DFT results

Cs2KAsF6 in Fm-3m by AFQMC on cohesion (against r²SCAN) -> auxiliary-field quantum Monte Carlo correction to the cohesive energy 0.01 eV/atom